crystal, system, functional, remark, segregation energy from the same defect in bulk CuAl2 (negative if bound) [eV]
diffusion of the Cu self-interstitial along the metastable form of the coincidence interface of Al-terminated θ-CuAl2(001) with Ta-terminated WC-type TaN(0001), "3:15 surface unit cells, twist angle 15°, in-plane strain in TaN of 0.1% and -3.7%", DFT-r2SCAN, this method missed its lab check; an idealized interface; the clean interface may be only metastable, -1.09
diffusion of the interstitial H along the (211) twin boundary in θ-CuAl2, -, DFT-r2SCAN, not checked against measurements, -0.12